Simulation summary

1. stannite Cu2CdSiTe4 (I-42m), +0.5% biaxial strain in the (001) plane: r2SCAN (remark: without LO-TO splitting) highest-frequency Γ mode without LO–TO splitting 348 1/cm
2. ordered Mg0.5Hg0.5S (R3m, rhombohedral): DD-r2SCANH computed Eg 2.0 eV
3. intermetallic Au2AgZn (P4/mmm, tetragonal), at 16 GPa: PBEsol volume per atom 15 Å³ per atom
4. tungsten phosphide (W2P3) (P-6m2, hexagonal): mBEEF volume per atom 15 Å³ per atom
5. ordered HgS0.8Se0.2 (I-4, tetragonal): r2SCAN E_form -0.2 eV/atom
6. Ga2Al3As5 (R3m), on the lattice of Ga2Al3P5: r2SCAN0 computed Eg 2.7 eV
7. YZrBi (I4/mmm), on the lattice of ScZrBi: PBEsol N(E) within ~0.2 eV of EF 0.796 states/eV per atom
8. intermetallic CaRu2Ga3 (P6/mmm, hexagonal): r2SCAN (remark: doubtful: the average over energy may be far from the value at the Fermi level itself, and can even change the other way) N(E) within ~0.2 eV of EF 0.757 states/eV per atom
9. RuPdInGa (Pmmm): HSE06 (remark: doubtful: it includes the strain energy of another functional's geometry) E_form -0.5 eV/atom
10. lead hafnium oxide (PbHfO3) (R3c, rhombohedral): PET-OMAD-S (machine-learned potential) C44 56.78 GPa, VRH Poisson's ratio 0.285, polycrystalline longitudinal sound velocity 4.424 km/s, polycrystalline transverse sound velocity 2.428 km/s, ΘD (elastic) 335.2 K
11. Tl3ClBr2 (P-3m1, trigonal): PBEsol+SOC computed Eg 1.6 eV
12. NaKPH (P3m1, trigonal): vdW-DF2 bulk modulus B 17 GPa
13. Ru2CaSiGe (I4mm, tetragonal): SevenNet-l3i5 (machine-learned potential) E_form -0.6 eV/atom
14. scandium indium aluminum nitride (Sc6InAlN8) (R3m, rhombohedral): PET-OMat-S+D3(BJ) (machine-learned potential) (remark: without LO-TO splitting) highest-frequency Γ mode without LO–TO splitting 666 1/cm
15. intermetallic NiIn2 (Fm-3m, cubic): TM volume per atom 19 Å³ per atom
16. corundum-type In2S3, +3% shear deformation between [0001] and [1-100]: DD-r2SCANH computed minimum direct band gap 2.015 eV; vs expt.: unstrained In2S3 (β, tetragonal, spinel type, I41/amd): smallest direct gap 2.03 eV
17. LiTaF6 (Fm-3m), on the lattice of LiVF6: r2SCAN+D3(BJ)-ATM computed Eg 7.0 eV
18. tantalum zirconium carbide (Ta4Zr2C3) (P31m, trigonal), fixed Ta4Nb2C3 cell: LDA N(E) within ~0.2 eV of EF 0.698 states/eV per atom
19. indium yttrium silicide (In2YSi2) (I4/mmm, tetragonal), fixed Mg2YSi2 cell: vdW-DF2 computed Eg 0.0 eV
20. Ga3PSb2 (P3m1, trigonal), at 2 GPa: PBEsol volume per atom 25 Å³ per atom
21. Zr2SSeTe2 (Imm2): r2SCAN volume per atom 30 Å³ per atom
22. ZrHfGeN (P-6m2, hexagonal): LDA computed Eg 0.0 eV
23. ordered Ba0.25Sr0.75S (P4/mmm, tetragonal): HSE06 computed Eg 3.2 eV
24. AlB3N4 (P-43m, cubic): PBEsol volume per atom 7 Å³ per atom
25. intermetallic AuAg4Sn (C2/m, monoclinic): HSE06 (remark: without LO-TO splitting) highest-frequency Γ mode without LO–TO splitting 144 1/cm
26. intermetallic Nb4W2Mo3 (P-3m1, trigonal): HSE06 (remark: doubtful: it includes the strain energy of another functional's geometry) E_form -0.1 eV/atom
27. GaCdAsSe (R3m, rhombohedral): AM05 (remark: doubtful: the gap is so narrow that the bands may be crossed or inverted) computed minimum direct band gap 0.139 eV
28. intermetallic SrMgCu2Zn2 (P-3m1, trigonal): HSE06 C33 67.68 GPa, C44 19.87 GPa, VRH Poisson's ratio 0.286, polycrystalline longitudinal sound velocity 4.040 km/s, polycrystalline transverse sound velocity 2.211 km/s, ΘD (elastic) 269.7 K
29. manganese copper fluoride (MnCuF6) (R-3, rhombohedral): r2SCAN (remark: not the ground state) magnetic moment per atom 0.5 μB per atom
30. Al3N2Sb (P3m1): SevenNet-l3i5 (machine-learned potential) (remark: doubtful: it relaxed to a cell whose proportions differ from the given one's by over 8%) volume per atom 15 Å³ per atom
31. hafnium titanium silicide (HfTiSi) (P-62m, hexagonal): BLYP N(E) within ~0.2 eV of EF 0.657 states/eV per atom
32. PbSi4C (Imm2, orthorhombic), [010] axis strained uniaxially by -1.2%: optB88-vdW volume per atom 20 Å³ per atom